Calculations on one Ar atom in silicon-rich hydrogenated amorphous silicon nitride (SiN:H) with 13% H (modelled as Si52N56H16) (at one cell's lowest site, centred 2.11 Å from the nearest atom of the undisturbed glass, closest contact Ar to H 2.38 Å) with rev-vdW-DF2 on r²SCAN+rVV10 geometries (remark: not checked against measurements; the glass is a bond-switching model) yield an incorporation energy E_inc (free-gas reference, negative means bound) of 0.41 eV.

Calculations on the gas-phase ligand exchange Rh(Me-amd)(CO)2 + SiH3N(CH3)2 → Rh(N(CH3)2)(CO)2 + SiH3N(C(CH3)(NCH3))(CH3) (Me-amd: N,N'-dimethylacetamidinate) with ωB97X-D3(BJ) yield a relative entropy ΔS of the singlet TS in step 1 of 2 at 298 K and 1 bar (separated reactants as zero) of -213.3 J/(mol K) and a ΔZPE‡ relative to separated reactants (singlet path, step 1 of 2) of 7.5 kJ/mol.

Calculations on the reaction Zr(N(CH3)2)4(g) + 2 SiH4(g) → ZrSi2(s) + 4 CH3NCH2(g) + 6 H2(g) with optB88-vdW//rev-vdW-DF2 (remark: this method missed its lab check, putting depositions too far uphill) yield an electronic reaction energy ΔE_r of 4.55 eV, a Gibbs free energy of reaction at 200 °C and 1 bar partial pressure of each gas of -0.45 eV, a Gibbs free energy of reaction at 300 °C and 1 bar partial pressure of each gas of -1.32 eV and a Gibbs free energy of reaction at 400 °C and 1 bar partial pressure of each gas of -2.22 eV.

With a mean-field microkinetic model on r²SCAN+rVV10//rev-vdW-DF2 (worse than guessing on published processes), we obtain for W thermal ALD process W(CH3)6/O2/H2 on W(110) (doses: 10 Pa for 2 s then 100 Pa for 10 s then 100 Pa for 10 s, with 5 s purges) (remark: this model missed its lab check; the model has no sink for the precursor's carbon, so any that stays limits growth; saturation is unsure, as dense layers rebuild the surface) a low-temperature edge of the ALD window for temperatures scanned from 50 to 400 °C of 250 °C.

Calculations on B on Si's site next to Y on Hf's site in HfSiO4 [I41/amd] (in its lowest form at each charge) with r2SCAN meta-GGA (remark: the pair may not be bound; not checked against measurements) yield a relaxation volume ΔV_rel of the -2 charge state, Fermi energy at the valence band edge of 3.4 Å^3, an Ω_rel for q = -2 with E_F at the conduction-band minimum of -4.5 Å^3, a change in formation energy per unit tensile biaxial strain in the (001) plane for charge state -2 with the Fermi level at the valence band maximum of -101 meV/%, a strain derivative of the defect formation energy for uniaxial stress along [100] (tensile strain positive), charge state -2, E_F at the VBM, minimum over defect orientations of -49 meV/% and a formation energy change per unit tensile strain under [100] uniaxial stress, highest value over orientations, q = -2, E_F at the valence band maximum of -47 meV/%.

With RPBE on rescaled r²SCAN geometries, we obtain for a freestanding (110) thin film (t = 0.7 nm) of Nb [Im-3m] (3 layers of atoms, upper face decorated with ordered hydrogen adatoms at an areal density of 6.4 nm⁻²) a N(E_F) per atom of the conductor of 1.21 states/(eV atom).

With rev-vdW-DF2, we obtain for the reaction Co(tmeda)Cl2* → Co(tmeda)Cl* + Cl* on Si-terminated CoSi2(111) precovered with 6.1 Co per nm² (1.49 nm² cell, tmeda: tetramethylethylenediamine) (remark: the saddle has no imaginary mode on a rigid slab) a stretched Co-Cl bond length in the TS geometry (bond breaking) of 2.68 Å, a q_Bader(ads) at the TS of -0.36 e and a zero-point energy contribution to the forward activation barrier of 0.00 eV.

With r²SCAN+rVV10, we obtain for TiN(100) slab, initially bare, with I surface coverage of 2.8 atoms per square nanometre (periodic surface cell, 0.71 nm² in area) a number of back bonds broken in the simulation cell of 0.